Calculated properties

formula	system	method	wire-grid polarizer extinction ratio at 216 nm [dB]	TM transmittance of the wire-grid polarizer at 216 nm [%]
O3-sodium chromite	gap: HSE06, wavelength: 216, period: 87, width: 26, height: 131	Meep, on r2SCAN+U with the gap of HSE06	8.7	73